First-principles data

When Ba2InAsS5 in Cmc2_1, #36 is calculated with r²SCAN+rVV10 (remark: has imaginary modes; without LO-TO splitting), the highest optical phonon frequency at Γ is 366 cm-1.

When CdZnSe2 in I-42d is calculated with r²SCAN + spin-orbit coupling, the intrinsic carrier conc. (T = 900 K) is 7.3e+15 per cm³.

We ran DFT-HSE06 on BiGaO3 in R3c, #161 and found that its ε_inf is 5.25, its index of refraction is 2.29, its birefringence is 0.053, its sub-bandgap reflectance is 0.154 and its electronic polarizability αe is 8.48 Å³ per formula unit.

We ran DFT-r2SCAN on La2MgSiO6 in R-3, #148 and found that its maximum polar-mode LO frequency ωLO is 757 cm-1.